Calculated properties

ordered Hf0.5Zr1.5V2C3N [Pm] by r2SCAN+SOC (remark: doubtful: it includes the strain energy of another functional's geometry) → mixing enthalpy with respect to R-3m Hf2V2C3N and R-3m Zr2V2C3N 0.368 meV/atom
HfZrV2C3N [P2/m] by r2SCAN+SOC (remark: doubtful: it includes the strain energy of another functional's geometry) → mixing enthalpy with respect to R-3m Hf2V2C3N and R-3m Zr2V2C3N 1.304 meV/atom